Calculated properties

LaLuGeI₂, 2D form by PBE (remark: doubtful) → ionization potential 4.51 eV
InGaSe2, sheet, +1% biaxial strain in its plane by BLYP → ionization potential 5.57 eV
Bi₅SbSeTe₈, 2D form, isotropic in-plane strain of -1% by HSE06@PBE → ionization potential 5.46 eV
HgGeI₄, 2D form by PBEsol → ionization potential 5.84 eV
BiSbSTe₂, 2D form by HSE06 (remark: doubtful) → ionization potential 6.33 eV
SnBiSbTe₄, 2D form by revPBE → ionization potential 4.97 eV
AgBiCl₄, 2D form, constrained to the NaBiCl₄ lattice by PW91 → ionization potential 6.51 eV
GeAsSe, 2D form, in-plane uniaxial ε = +1%, ⊥ shortest lattice translation by PBE → ionization potential 5.66 eV
W₂Se₃S, 2D form, uniaxial strain of +2% parallel to the shortest primitive vector by HSE06@PBE → ionization potential 5.40 eV
SnSSe, sheet by PBE (remark: doubtful) → ionization potential 6.38 eV
CdSn₃O₄, 2D form, ΔL/L0 = +2% along the in-plane direction orthogonal to a shortest lattice vector, other dimensions clamped by HSE06@PBE (remark: doubtful) → ionization potential 5.12 eV
germanium monoselenide (GeSe), 2D form by rSCAN (remark: doubtful) → ionization potential 5.96 eV